## TlCeP2Se6 (P21/c)
r²SCAN+rVV10 results
volume: 26.6 Å³/atom

## AgCu2GeF8 (P-1)
r²SCAN+U results
volume: 13.1 Å³/atom